{"formula": "Nd7ThRu8O24", "sg": "Pm", "case": "metal: Mg", "xc": "r2SCAN meta-GGA", "reduction limit against Mg [V]": 2.08, "capacity for Mg of the first step of reduction [mAh/g]": 115}